BaSO4 (Pnma); HSE06+D3; theoretical bandgap energy: 8.3 eV